First-principles data

Q: What does r2SCAN+rVV10 give for the reaction PH3(g) → PH2* + H* (dissociative adsorption) at facing atoms of two dimer rows (bare Si and bare Si) on clean Si(001)-(2×1) (slab model with a 2.36 nm² lateral cell)?
A: The zero-point correction to the activation barrier (from the adsorbed state) is -0.13 eV, the zero-point correction to the transition-state energy (relative to the separated reactants) is -0.03 eV and the zero-point correction to the adsorption energy before reaction is 0.10 eV.

Task: estimate the r2SCAN+rVV10 result for the reaction H2(g) + Cl* → H* + HCl(g) (exchange with a surface group; the two bonds swap partners) at a surface Ge atom next to Si on Cl-terminated Si(001)-(2×1) (slab model with a 2.36 nm² lateral cell) (remark: other bonds change too).
Answer: zero-point correction to the activation barrier (from the adsorbed state) 0.05 eV, zero-point correction to the transition-state energy (relative to the separated reactants) 0.09 eV and zero-point correction to the reaction energy (from the separated reactants to the separated products) 0.08 eV